Task: estimate the PET-OMat-S (machine-learned potential) result for rhenium molybdenum oxide (ReMoO6) in P4mm (under uniaxial strain of +2% in the [100] direction).
Answer: volume 14 Å^3/atom

Q: What does SevenNet-l3i5 (machine-learned potential) give for TiSiO4 in Cmmm (under uniaxial strain of +3% in the [001] direction)?
A: The strain energy is 9.360 meV/atom and the applied uniaxial stress (σ > 0 for tension) is 10.55 GPa.

Q: What does DFT (PBEsol) give for an atomically thin sheet of BiSbTe3 (strained +1.5% along both in-plane axes)?
A: The IP is 5.3 eV.

Task: estimate the HSE06@PBE result for ZrSi2O6 in C222 (under an applied pressure of 8 GPa).
Answer: theoretical direct band gap 6.981 eV

Q: What does PET-OMat-S (machine-learned potential) give for manganese palladium cadmium antimonide (Mn2PdCdSb2) in R3m (remark: not the ground state)?
A: The lowest zone-center optical phonon frequency (negative if imaginary) is 23.14 cm⁻¹.

Task: estimate the SevenNet-l3i5 (machine-learned potential) result for cobalt platinum boride (CoPtB2) in Amm2.
Answer: volume 10 Å^3/atom

Task: estimate the MACE-MPA-0 (machine-learned potential) result for intermetallic BaPt5 in P6/mmm (under biaxial strain of -1.5% in the (0001) plane).
Answer: volume 20 Å^3/atom

Task: estimate the DFT (PBEsol) result for ordered Sn0.25Si0.75 in R3m.
Answer: volume 23 Å^3/atom